DFT results

Crystal  Symmetry  System  Functional  Remark  Result  experiment
GeAsSe  -  free-standing 2D crystal  r²SCAN+D3(BJ)  -  electron affinity 3.67 eV  -
ZrSnSe$_{4}$  P$\bar{3}$m1, No. 164  point defect In$_{Zr}$, 25% In doping  PBE+D3(BJ)  -  cell length a 3.809 Å; c 11.89 Å; average bond length at the dopant site (6 nearest neighbors) 2.768 Å; per-atom volume change ΔV/V$_{0}$ -0.487 %  -
W$_{2}$Mo  Fmmm, No. 69  (001) surface plane, t$_{film}$ = 13.4 Å  GGA-PBEsol  -  mean density of states in a window of roughly ±0.2 eV centred on E$_{F}$ 0.627 states/eV per atom  -
hexagonal diamond tin  -  point defect As$_{Sn}$, 2.78% As doping  GGA-PBE  -  mean density of states in a window of roughly ±0.4 eV centred on E$_{F}$ 0.167 states/eV per atom  -
Ta$_{2}$VN$_{3}$  P$\bar{6}$2m, No. 189  (10$\bar{1}$1) surface plane, t$_{film}$ = 9.6 Å  r²SCAN  -  mean density of states in a window of roughly ±0.2 eV centred on E$_{F}$ 0.360 states/eV per atom  -
Sr$_{2}$TiNbO$_{6}$  I4/m, No. 87  -  GGA-PBEsol  -  cell length a 5.574 Å; c 7.944 Å; ρ 5.544 g/cc; mean nearest-neighbour distance 2.108 Å; mean interatomic distance between strontium and its 12 nearest neighbouring atoms 2.797 Å  -
InGa$_{3}$TeS$_{3}$  P3m1, No. 156  -  PBE+D3(BJ)  doubtful: the gap is so narrow that the bands may be inverted  effective mass of electrons 0.14 m_e  -
CoAuSi$_{2}$  Pmn2$_{1}$, No. 31  (010) surface plane, t$_{film}$ = 11.0 Å  GGA-PBE  -  mean nearest-neighbour distance 2.342 Å; slab thickness between the outermost nuclei 9.522 Å; min. internuclear distance 2.233 Å  -
GeSi$_{2}$C$_{2}$Sn  I$\bar{4}$m2, No. 119  point defect Bi$_{Ge}$, sublattice concentration 1/5  rSCAN  -  mean density of states in a window of roughly ±0.4 eV centred on E$_{F}$ 0.110 states/eV per atom  -
LaYAl$_{2}$O$_{6}$  R32, No. 155  point defect Pb$_{Al}$, sublattice concentration 1/8  DFT-LDA  doubtful: it includes the strain energy of another functional's geometry  substitution energy E$_{sub}$ 9.18 eV  -
La$_{2}$ScAlO$_{6}$  R$\bar{3}$, No. 148  neutral point defect Sc$_{La}$, vs. pure elements, 30 atoms/cell  GGA-PBE  -  ΔE$_{f}$ 1.01 eV  -
Ga$_{2}$AlB$_{2}$P$_{5}$  R3m, No. 160  -  PBE+D3(BJ)  doubtful  effective mass of electrons 0.44 m_e  -
InSb3Se3TeS2  -  sheet  HSEsol  doubtful: it includes the strain energy of another functional's geometry  mixing enthalpy ΔH$_{mix}$ with respect to InSb$_{3}$Se$_{3}$Te$_{3}$ and InSb$_{3}$Se$_{3}$S$_{3}$ in the same 2D structure 29.64 meV atom⁻¹  -
β-tin(IV) nitride  P6$_{3}$/m, No. 176  (10$\bar{1}$0) surface plane, t$_{film}$ = 7.6 Å  HSEsol  -  calculated smallest valence-to-conduction band gap at the same k-point 0.866 eV  bulk Sn3N4 (γ, spinel, Fd-3m): band gap = 1.55 eV
PbBr2  P3m1  neutral Pb interstitial, 36-atom cell, Br-rich  r²SCAN+rVV10  -  ΔE$_{f}$ 5.16 eV  -
In$_{2}$Ga$_{2}$SSe$_{3}$  P3m1, No. 156  with +1% equibiaxial strain parallel to (0001) in the ordered crystal's frame  PBE+D3(BJ)  -  cell length a 3.889 Å; c 16.05 Å  -